DFT results

Formula, Symmetry, System, Method, Computed bandgap [eV], lab value
MgAl6SiP8, Pm, -, hybrid DFT (HSE06), 2.55, -
trigonal Co10Fe2NaCs2As36, P-3, -, DFT (r2SCAN), 0.00, -
tetragonal Zr12Sn2RuO32P, I-42m, -, hybrid DFT (HSE06), 2.65, -
monoclinic Y2Ba2O5, C2/m, -, hybrid DFT (HSE06), 4.35, -
cubic Mo3CrLi4Cs4O16, P-43m, -, QSGW, 7.36, -
monoclinic VNb31Ge15B, Cm, -, DFT (r2SCAN), 0.00, -
Y2BiInO7, P-1, -, DFT (r2SCAN), 2.05, -
MgSe, P63/mmc, -, G0W0 with spin-orbit coupling, 3.79, "MgSe (zinc blende, F-43m): band gap 4.05 eV (300 K)"
Sr2SeS, R-3m, -, evGW0, 4.34, -
tetragonal zirconium dioxide, -, -, DD-r²SCANH with spin-orbit coupling, 6.39, band gap 5.8 eV (tetragonal)
hexagonal Cu13Sr14As14, P-6, no spin, DFT (r2SCAN), 0.00, -
tetragonal WTi15Sc4N20, P4/m, -, DFT (r2SCAN), 0.00, -
orthorhombic Si2AsH4, Fddd, -, DFT (r2SCAN), 4.31, -
monoclinic Pd14MnLiS16, Cm, -, hybrid DFT (HSE06), 0.94, -
AgGaP2S6, C2, -, hybrid DFT (HSE06), 2.00, -
rhombohedral In7As5Te3, R3m, -, hybrid DFT (HSE06), 0.77, -